DFT results

Formula; Symmetry; System; measured; Theory; Remark; Result
NaLiBa₂P₂; Ibam; -; -; HSEsol; -; "calculated smallest direct band-gap energy E_g,dir 0.96 eV; density ρ 3.94 g/cm^3; signed distance to the hull of all other phases (positive above) 31 meV/atom"
Li4Cr2O7(O2); P1; no spin; -; GGA-PBE; -; calculated smallest direct band-gap energy E_g,dir 1.47 eV
Ag₆Al₂Si₂O₉; P1̄; -; -; r²SCAN; -; calculated smallest direct band-gap energy E_g,dir 1.25 eV
MnVF₇; C2/m; -; -; r2SCAN+U; -; calculated smallest direct band-gap energy E_g,dir 1.06 eV
Pb₅S₂I₆; C2/m; -; optical gap 2.0 eV (single crystal, 298 K, approximate value, reflectance); HSE; -; calculated smallest direct band-gap energy E_g,dir 2.45 eV
TlAu₃S₂; P3̄m1; -; -; HSE; -; calculated smallest direct band-gap energy E_g,dir 2.01 eV
BaMnTc₂O₆; P4₂mc; -; -; r2SCAN+U; -; calculated smallest direct band-gap energy E_g,dir 1.28 eV
1T-ZrS2; P-3m1; -; -; HSE; -; calculated smallest direct band-gap energy E_g,dir 2.59 eV
half-Heusler LiMgBi; F4̄3m; -; band gap 0.4 eV (antifluorite type); HSEsol; -; "calculated smallest direct band-gap energy E_g,dir 1.13 eV; calculated E_gap with SO coupling 0.49 eV; density ρ 5.25 g/cm^3; signed distance to the hull of all other phases (positive above) -66 meV/atom"
Li₂SrS₂; P3̄m1; -; -; HSE; -; calculated smallest direct band-gap energy E_g,dir 4.86 eV
LiNdSe₂; I4₁/amd; -; -; HSE; 4f levels left out; calculated smallest direct band-gap energy E_g,dir 2.24 eV
KScO₂; R3̄m; -; -; HSE; -; calculated smallest direct band-gap energy E_g,dir 5.89 eV
NaAlSiO4; P-6; -; -; HSE; -; calculated smallest direct band-gap energy E_g,dir 6.96 eV
Rb₃MgH₅; I4/mcm; -; -; HSE; -; calculated smallest direct band-gap energy E_g,dir 4.06 eV
KMgBe₃F₉; R3; -; -; r2SCAN0; -; "calculated smallest direct band-gap energy E_g,dir 11.11 eV; density ρ 2.23 g/cm^3; signed distance to the hull of all other phases (positive above) 11 meV/atom"
NaCrPO₄; P2₁/m; -; -; r2SCAN+U+rVV10; -; calculated smallest direct band-gap energy E_g,dir 2.13 eV
SrAg₂Br₄; C2/m; -; -; HSEsol; -; "calculated smallest direct band-gap energy E_g,dir 3.61 eV; density ρ 4.75 g/cm^3; signed distance to the hull of all other phases (positive above) 30 meV/atom"
TlHgInTe₄; I4̄; -; -; HSE; -; calculated smallest direct band-gap energy E_g,dir 0.73 eV
PbHgTe2; Pnma; -; -; HSE; -; calculated smallest direct band-gap energy E_g,dir 1.44 eV
LiLuSi₂N₄; Pc; -; -; HSE; -; calculated smallest direct band-gap energy E_g,dir 5.15 eV
CsLi₄Cl₅; Pmmn; -; -; GGA-PBE; -; calculated smallest direct band-gap energy E_g,dir 5.35 eV
P₂S₂Br₄; P1; -; -; r2SCAN+D4; -; calculated smallest direct band-gap energy E_g,dir 2.93 eV
PbBiO2I; I4mm; -; -; HSE; -; calculated smallest direct band-gap energy E_g,dir 3.09 eV
Rb₂Tl₈S₅; C2/m; -; -; HSE; -; calculated smallest direct band-gap energy E_g,dir 1.21 eV